Computed values

tetragonal KAg2PS4 (I-42m) was studied in r2SCAN+D3(BJ), where its hole effective mass mh* harmonically averaged over directions equals 0.574 m₀. In2Ga6TeSe7 (P3m1) (+1.8% shear strain between [1-100] and [0001]) was studied in PBE+D3(BJ), where its hole effective mass mh* harmonically averaged over directions equals 0.146 m₀, its ΔE vs. the undeformed cell equals 0.261 meV atom⁻¹ and its shear stress τ equals 0.178 GPa.